Calculated properties

We ran DD-RSH-CAM with spin-orbit coupling on Mg3MoN4 (magnesium molybdenum nitride) [P-6m2, no. 187] and found that its calculated excess of the least direct gap over the band gap by DD-RSH-CAM is 1.19 eV.